- CCl2Eu2N2 (space group C2/m, monoclinic): r2SCAN and HSE06 static relative permittivity 8
- Al3ClNa4O12Si3 (space group P-43n, cubic): r2SCAN meta-GGA maximum Pockels coefficient r_max 0.13 pm/V, maximum electro-optic figure of merit n³r 0.41 pm/V, largest n³r divided by the dielectric constant along the field 0.09 pm/V, optical index n 1.485 [lab value: refractive index = 1.483 (sodalite, at 589 nm, approximate)]